1. In3 Pt2 [#164], Y_In center (11-fold site), sublattice concentration 1/18: HSE06 near-Fermi-level density of states (DOS, window half-width ≈ 0.4 eV) 0.205 states/eV per atom
2. PbClBr [Pnma], (001) surface, 13.7 Å film: r2SCAN mean distance to the closest neighbouring atom 2.856 Å, film thickness (nucleus to nucleus) 13.27 Å, smallest interatomic separation 2.714 Å